Task: estimate the PBE result for the (101) surface plane of Bi2O2Se (bismuth oxyselenide) (No. 139) (11.2 Å thin film).
Answer: CBM depth below vacuum 3.25 eV

Q: What does PBE give for the Na2BaS2(11-20) surface (No. 164) (11.4 Å thin film)?
A: The CBM depth below vacuum is 2.04 eV.

Q: What does HSEsol give for the (100) surface of InGa4As5 (Imm2) (6.2 Å film)?
A: The CBM depth below vacuum is 4.55 eV.

Task: estimate the PBE result for a nanosheet of ordered Si0.75Ge0.25C.
Answer: CBM depth below vacuum 2.60 eV

Task: estimate the optB88-vdW result for a nanosheet of ordered GaTe0.5Se0.5 (No. 160) (1-layer slab) (remark: doubtful).
Answer: CBM depth below vacuum 3.95 eV

Q: What does HSE06@PBE give for the α-quartz silica(0001) surface (No. 154) (7.3 Å thin film)?
A: The CBM depth below vacuum is 4.34 eV.
Experiment gives SiO2 (amorphous) an electron affinity of 0.9 eV (300 K, approximate).

Q: What does PBE+D3(BJ) give for a nanosheet of AgAlCl4 (silver tetrachloroaluminate) (No. 12) (layer count 3)?
A: The CBM depth below vacuum is 3.50 eV.

Task: estimate the r2SCAN result for a nanosheet of 3R-molybdenum disulfide (layer count 3) (remark: doubtful).
Answer: CBM depth below vacuum 4.43 eV
Experiment gives MoS2 (P63/mmc) an electron affinity of 4 eV.